Computed values

YbFe2Ge2 [I4/mmm] (spins ferromagnetic) was studied in r2SCAN-L (remark: doubtful), where its formation energy equals -0.43 eV per atom.
Within LDA, AlHfN [P4/nmm] is found to have a formation energy of -1.29 eV per atom.
AlHfPd₆ [Amm2] was studied in HSE06, where its formation energy equals -0.93 eV per atom.
AuBi₂K₅ [R-3m] was studied in MACE-MPA-0 (machine-learned potential), where its formation energy equals -0.42 eV per atom.
MnNi15 [Pm-3m] was studied in SevenNet-l3i5 (machine-learned potential), where its formation energy equals 0.05 eV per atom.
Within r2SCAN, Al₃B₂P₅ [R3m] is found to have a formation energy of -0.36 eV per atom.
CdHfN2 [P3m1] was studied in HSE06, where its formation energy equals -0.83 eV per atom.
Within LDA, O₈P₂Pb₃ [C2/m] (remark: doubtful: it includes the strain energy of another functional's geometry) is found to have a formation energy of -2.26 eV per atom. In the lab, O8P2Pb3 (hexagonal) shows a formation enthalpy of -2655 kJ/mol, or -2.117 eV/atom.
Within r2SCAN, TiNiGe [P-62m] is found to have a formation energy of -0.67 eV per atom.
Ta4SiC5 [R3m] was studied in PET-OMat-S (machine-learned potential) (remark: doubtful: it includes the strain energy of another functional's geometry), where its formation energy equals 0.40 eV per atom.
C₃HfNbTa₂ [R3m] was studied in PBEsol, where its formation energy equals -0.67 eV per atom.
calcium pyrotantalate [C2/m] was studied in PBEsol, where its formation energy equals -3.09 eV per atom.
Within PET-MAD-S 1.6 (machine-learned potential), AgCa₂InTe₄ [P2/m] is found to have a formation energy of -1.01 eV per atom.
Within r2SCAN-L, Au₂GaPdSc₄ [R-3m] is found to have a formation energy of -0.74 eV per atom.
Within r2SCAN, CaLa₂O₄ [Fd-3m] is found to have a formation energy of -3.39 eV per atom.
Within LDA, HfSeI2 [R3m] (remark: doubtful: it relaxed to a cell whose proportions differ from the given one's by over 8%) is found to have a formation energy of -0.75 eV per atom.